First-principles data

At the r²SCAN level, an In atom (bonded to 4 O; 3.08 Å from the defect) at an O vacancy holding two H (charge +2; as one H on metal and a hydroxyl; the missing O was bonded to 1 In, 1 Ga and 2 Zn; nearest metals Ga at 1.8 Å, Zn at 2.1 Å, In at 2.5 Å, Zn at 2.9 Å and Zn at 3.5 Å) in amorphous oxide with a metal composition of In:Ga:Zn = 4:2:3 (remark: such values missed their lab check, which had only other elements; a learned potential made the glass) shows a ¹¹⁵In quadrupolar coupling constant C_Q of 357 MHz and an asymmetry parameter of the nuclear quadrupole interaction of 0.47.

At the HSE level, the point defect Ir<sub>Ga</sub> in ZnInGaO<sub>4</sub> (IGZO) (R3m, rhombohedral) shows a minimum Ir–O interatomic distance in charge state 0 of 2.01 Å, an off-centre displacement of the Ir atom at charge 0 of 0.07 Å, a minimum Ir–O interatomic distance in charge state -1 of 1.95 Å and an off-centre displacement of the Ir atom at charge -1 of 0.55 Å.

According to HSE, the point defect B<sub>Si</sub> in Si<sub>2</sub>N<sub>2</sub>O (disilicon dinitride oxide) (Cmc2<sub>1</sub>, orthorhombic) (charge +1, spin 1, about C1 symmetry, nucleus: O with 2 Si at 1.61 to 1.65 Å, 2.68 Å from the atom with the most spin) has a smallest-magnitude principal value of the ¹⁷O hyperfine tensor of -3.77 MHz, an intermediate-magnitude principal value of the ¹⁷O hyperfine tensor of -4.08 MHz, a principal component of A(¹⁷O) with the largest absolute value of -10.6 MHz and an A<sub>iso</sub>^core(¹⁷O) of 1.72 MHz.

At the ωB97M-V//ωB97X-D3(BJ) level, the reaction ClO<sub>2</sub>⁺(g) → ClO⁺(g) + O(g) (remark: not checked against measurements) shows a 0 K dissociation energy of 2.70 eV.

At the HSE06-D3(BJ)//r²SCAN+rVV10 level, the reaction O-H* + O-ZrCl3* → (O)2ZrCl2* + HCl (later ligand exchange; following O-H* + ZrCl4 → O-ZrCl3* + HCl; the grafted Zr is bonded to one O and two OH of the surface) on hydroxyl-terminated α-Al<sub>2</sub>O<sub>3</sub>(0001), 15.3 bridging OH per nm² (surface supercell of 1.37 nm²) (remark: not checked against measurements) shows a reaction energy to infinitely separated products (best site among those sampled) of 1.73 eV.

According to HISS, an O vacancy holding two H in amorphous In2O3 (7 sampled sites that can trap electrons, Fermi level at the conduction band minimum) (remark: a learned potential made the glass; not checked against measurements) has a percentage of sites with q = +2 as the lowest-energy charge state of 100 %.

At the GGA-PBEsol level, Al-doped ferroelectric HfO<sub>2</sub> (Pca21, 6.25% cation substitution, 1.56% of O sites vacant for charge compensation) with dopants filling adjacent (001) cation planes one after another (stress-free Hf<sub>30</sub>Al<sub>2</sub>O<sub>63</sub> supercell, uniform polarization switching with interchange of the polar and nonpolar layers) (remark: not checked against measurements; another path to the same state is lower) shows a switching barrier E<sub>b</sub> of 76.4 meV per formula unit.

According to r²SCAN with a full core hole, an O atom (neighbours Ga at 1.82 Å (which has 5 O), Zn at 1.93 Å (4 O), In at 2.11 Å (5 O); 2.78 Å from the defect) at an O vacancy (charge +2; the missing O was bonded to 2 In and 1 Zn; nearest metals In at 2.6 Å, In at 2.6 Å, Zn at 2.9 Å, Ga at 3.1 Å and In at 3.5 Å) in amorphous oxide with a metal composition of In:Ga:Zn = 3:1:1 (remark: such values missed their lab check; a learned potential made the glass; includes a lasting rearrangement of the glass) has an O K-edge absorption onset shift relative to the same atom without the defect of -0.75 eV and an O K-edge absorption centroid shift relative to the same atom without the defect of 0.19 eV.

According to RPBE//PBE0-D3(BJ), the gas-phase reaction Al(hfac)Cl2 → Al(CF3)Cl2 + CF3C(O)CHCO (hfac: hexafluoroacetylacetonate) (remark: not checked against measurements) has a reaction enthalpy at 298 K of 266.9 kJ mol⁻¹.

At the ωB97M-V//ωB97X-D3(BJ) level, gaseous Ag(PH3)⁻ (in loosely held pieces, anion of: (phosphine)silver) shows a ground state multiplicity M of 1.

According to r²SCAN with HSE06 band edges, the point defect P<sub>O</sub> in monoclinic hafnium dioxide (substitutional on Wyckoff letter e (multiplicity 4), CN(Hf) = 3, CN(O) = 1, overall mean neighbour distance 2.19 Å) (remark: this method missed its lab check on levels) has a ZPL (h⁺ capture at q = -1) of 3.24 eV, a lattice relaxation energy for hole capture by the -1 charge state of 0.98 eV, a mean phonon energy ħω for hole capture at q = -1 of 55 meV, a lower bound on the Huang–Rhys factor S for hole capture in charge state -1 of 17.8, a ΔE<sub>b</sub> (classical, nonradiative hole capture, q = -1) of 1.30 eV and a FWHM at room temperature of the luminescence from hole capture by a centre of charge -1 of 0.62 eV.

According to ωB97X-D3(BJ), gaseous CoH(CO)⁺ (quartet, cation of: carbonylhydridocobalt) (remark: a ground state's spin is unsure) has a distance between the cobalt and hydrogen atoms of 1.529 Å, a distance between the cobalt and carbon atoms of 2.106 Å and an angle between the Co–C and Co–H bonds of 133 degrees.

According to rev-vdW-DF2, SiH<sub>2</sub>SiH<sub>2</sub> adsorbate on IrSi(011) with Si termination, indexed with axes b < a < c (remark: this method missed its lab check; an adsorbate has partly split; a pose with a barely broken bond is lower; some starts fell apart, so it may be short-lived) has a formation energy (reference species: SiH<sub>4</sub>(g), H<sub>2</sub>(g)) of -1.82 eV.

According to transition-state theory on r²SCAN+rVV10, bis(ethylcyclopentadienyl)ruthenium adsorbed on a full inhibitor layer of methoxytrimethylsilane (bound by SiMe3(OMe) → SiC4H11O* + ½ H2; 2.5 per nm²), less one molecule per cell, on bare Ru(0001) slab (1.57 nm² supercell, gas pressure 10 Pa) (remark: not checked against measurements; with estimated vibrations) has a log₁₀ of the equilibrium fractional surface coverage of the undissociated molecule at 250 °C, reactions excluded of -4.5.

According to PBE0-D3(BJ)//ωB97X-D3(BJ), the gas-phase dissociative electron attachment e⁻ + InH2(SMe) → InH(SMe) + H⁻ (remark: not checked against measurements) has a minimum energy thermochemically required for the reaction at 0 K of 2.26 eV.

According to ωB97X-D3(BJ), gaseous CoF(OH) (name: fluoro(hydroxo)cobalt) has a distance between the cobalt and fluorine atoms of 1.755 Å, a distance between the cobalt and oxygen atoms of 1.759 Å and an angle between the Co–F and Co–O bonds of 174 degrees.

At the harmonic transition-state theory on RPBE//rev-vdW-DF2 level, the fragmentation of surface-bound SiI<sub>3</sub>N(C(CH<sub>3</sub>)(NCH(CH<sub>3</sub>)<sub>2</sub>))(CH(CH<sub>3</sub>)<sub>2</sub>) into the adsorbates N,N'-diisopropylacetamidinate and SiI<sub>3</sub> on the nickel/silicon-terminated (111) face of NiSi (iPr-amd: N,N'-diisopropylacetamidinate) (remark: a lower, chelated state may have been missed; only an estimate, as no saddle converged; the reactant is unbound in this method, so this means little) shows a log10 k<sub>fwd</sub> (s⁻¹) at 200 °C of 8.0, a log10 k<sub>fwd</sub> (s⁻¹) at 300 °C of 8.8 and a log10 k<sub>fwd</sub> (s⁻¹) at 400 °C of 9.5.

At the rev-vdW-DF2 level, SiClCH3/MoSi2(10-11) (hexagonal phase, Si termination) (remark: this method missed its lab check) shows a formation energy referenced to gas-phase CH<sub>4</sub>, SiH<sub>4</sub>, HCl and H<sub>2</sub> of -1.60 eV.

According to B2GP-PLYP-D3(BJ)//ωB97X-D3(BJ), the gas-phase dissociative ionization e⁻ + HfF4(SMe2) → HfF3(SMe2)⁺ + F + 2 e⁻ (remark: not checked against measurements) has a minimum energy thermochemically required for the reaction at 0 K of 12.65 eV.

According to r²SCAN with semicore states, the 24 Ga atoms in amorphous In-Ga-Zn oxide (In:Ga:Zn = 3:2:1) (defect-free, quenched sample 2) (remark: such values missed their lab check; a learned potential made the glass) has a mean absolute C_Q(⁷¹Ga) (all sites) of 18.6 MHz, a ⟨abs(C_Q)⟩ of ⁷¹Ga over the 16 sites with 4 Ga–O bonds each of 21.0 MHz and a ⟨abs(C_Q)⟩ of ⁷¹Ga over the 6 sites with 5 Ga–O bonds each of 15.8 MHz.

At the transition-state theory on r²SCAN+rVV10 level, the reaction BCl3 → BCl2* + Cl* (dissociative adsorption) on bare Ir(111) (1.02 nm² cell) (remark: this method missed its lab check on barriers) shows a log10(k/s⁻¹) from the adsorbed state at 100 °C of 11.9.

At the r²SCAN+rVV10 level, the etch step *Rh + *Cl → RhCl(g) (the Rh is an adatom, and takes Cl from the terrace) on Rh(111) bearing 1.0 terrace Cl per nm² (cell area 0.99 nm²) (remark: its electronic state is in doubt; r2SCAN+rVV10's magnetism here may be an artefact) shows a change in zero-point energy from initial state to transition state of -0.02 eV.

According to HSE06+rVV10 on r²SCAN+rVV10 geometries, single Mo atom on unsupported 1H-phase WS<sub>2</sub> monolayer with a pore left by removing one W and its full shell of six S (remark: the same calculation in r2SCAN+rVV10 missed its lab check; the empty opening is metastable) has a binding energy at the most stable site, relative to the free atom (positive = bound) of 6.45 eV, a ΔE<sub>TS</sub> for atom permeation, referenced to the gas-phase atom of -6.16 eV, an energy at the global minimum site vs. adatom on the pristine sheet of -5.65 eV and a relative energy of the pass-through transition state (zero: adatom on pristine sheet) of -5.37 eV.

At the r²SCAN level, an O atom (neighbours Zn at 1.90 Å (which has 3 O), Zn at 2.00 Å (4 O), Zn at 2.03 Å (5 O), Zn at 2.06 Å (4 O); 2.94 Å from the defect) at an O vacancy (charge +1; the missing O was bonded to 4 Zn; nearest metals Zn at 1.8 Å, Zn at 1.9 Å, Zn at 2.0 Å, Zn at 2.3 Å and Ga at 3.5 Å) in amorphous oxide with a metal composition of In:Ga:Zn = 1:1:4 (remark: not checked against measurements; a learned potential made the glass; this form is never the stable one in HSE06) shows a contact hyperfine parameter for O-17 of -12.5 MHz, a smallest-magnitude principal value of the ¹⁷O hyperfine tensor of -1.6 MHz, an intermediate-magnitude principal value of the ¹⁷O hyperfine tensor of -1.8 MHz and a largest-magnitude ¹⁷O A-tensor principal component of -34.2 MHz.

At the r²SCAN+rVV10 level, one triplet O2 molecule in BPSG with an atomic ratio B:P:Si = 3:2:14 (modeled as Si<sub>28</sub>B<sub>6</sub>P<sub>4</sub>O<sub>75</sub>) (at one cell's bottleneck, in a ring of 7 Si, 1 B, 3 P and 11 O atoms, centred 2.42 Å from the nearest atom of the undisturbed glass, closest contact O to O 2.57 Å) (remark: not checked against measurements; the glass is a bond-switching model; the search can miss sites where the gas takes an electron or reacts) shows a bottleneck energy of the easiest permeation path through the glass, relative to the permeant in vacuum of 0.28 eV, an energy barrier for diffusion along the easiest path through the glass (highest point minus lowest-energy site) of 0.59 eV and a ZPE correction to the activation energy of permeation of 0.04 eV.

According to HSE06+rVV10 on r²SCAN+rVV10 geometries, one Ru atom on free-standing monolayer 1H-WSe2 with one W vacancy (remark: the same calculation in r2SCAN+rVV10 missed its lab check; the saddle is unconfirmed) has a ΔE<sub>TS</sub> for atom permeation, referenced to the gas-phase atom of -4.20 eV and a relative energy of the pass-through transition state (zero: adatom on pristine sheet) of -2.25 eV.

According to GGA-PBEsol, the (210) surface of W (Im-3m) (unreconstructed, vicinal to (110)) (remark: not checked against measurements) has a γ<sub>surf</sub> of 4.08 J m-2. Experimentally, W (Im-3m) has a mean surface energy of 2.8 J/m² (crystal-vapor).

According to r²SCAN-D4//ωB97X-D3(BJ), the gas-phase dissociative electron attachment e⁻ + Ru(EtCp)Et(CO)2 → RuEt(CO)2 + EtCp⁻ (remark: not checked against measurements) has a minimum energy thermochemically required for the reaction at 0 K of 2.02 eV.

According to RPBE//rev-vdW-DF2, Al(C<sub>2</sub>H<sub>5</sub>)<sub>2</sub>(acetylacetonate) adsorbed on Al/Co-terminated CoAl(110) (acac: acetylacetonate) (remark: the same calculation in rev-vdW-DF2 missed its lab check; the program warned about an electronic state) has a surface binding energy of the adsorbate, E<sub>b</sub> (negative if bound) of 0.62 eV and a formation energy referenced to solid Al and gas-phase CH<sub>4</sub>, H<sub>2</sub>O and H<sub>2</sub> of 8.34 eV.

According to PBEsol on r²SCAN geometries, niobium interstitial in amorphous Ti<sub>42</sub>C<sub>17</sub>N<sub>41</sub> (starting positions at the largest voids, after relaxation, mean over sites) (remark: not checked against measurements; a learned potential made the glass) has a solution energy relative to bulk Nb of -1.55 eV.

According to r²SCAN, NiAl (CsCl prototype), Σ5 (310)[001] symmetric tilt GB, Ru on Ni site (one segregated atom for every 0.78 nm² of boundary) (remark: not checked against measurements; the host has moments that may be an artifact) has a Δ(2γ_int) per solute atom in the Rice-Wang model, solute in the as-cleaved position (negative = embrittling) of 0.64 eV, a solute-induced change in work of separation, without solute migration to a more stable surface site of 0.13 J m-2 and an as-cleaved fracture-surface segregation energy relative to substitutional solute in bulk NiAl (negative = attractive) of 0.24 eV.

At the RPBE//rev-vdW-DF2 level, *CH<sub>2</sub>OH → *HCHO + *H on C54-TiSi<sub>2</sub>(111) (Si-terminated) shows an activation barrier relative to the adsorbed reactant of 0.80 eV.